First-principles data

LAK ΔSCF on r2SCAN geometries predicts that a Ga atom (neighbours O at 1.85, 1.86, 1.86 and 1.87 Å; nearest metal Zn at 2.99 Å) in amorphous InGaZnO4 (cooled at 3 K/ps) (defect-free, quenched sample 8) (remark: not checked against measurements; a learned potential made the glass) has a Ga 2p XPS binding energy shift vs. the mean over Ga atoms in the defect-free film of 0.00 eV.